At the r2SCAN level, a potassium atom occupying a gallium lattice site in α-gallium(III) nitride (defect charge of -2) shows a K self-force constant along the softest principal axis of 10.0 eV/Å², an intermediate principal value of the onsite force-constant tensor Φii of the potassium atom of 10.0 eV/Å² and an on-site spring constant k_max of potassium in the direction of greatest stiffness of 10.5 eV/Å².
At the HSE06 level, substitutional potassium in diamond (carbon) (charge state +1, 2 unpaired electrons) (remark: from a small supercell, whose images affect the defect strongly; rough, as it relaxed to another structure than r2SCAN's; that move may be an artifact of one k-point; one k-point may split these falsely by several percent) shows a K self-force constant along the softest principal axis of 22.8 eV/Å², an intermediate principal value of the onsite force-constant tensor Φii of the potassium atom of 22.9 eV/Å² and an on-site spring constant k_max of potassium in the direction of greatest stiffness of 24.4 eV/Å².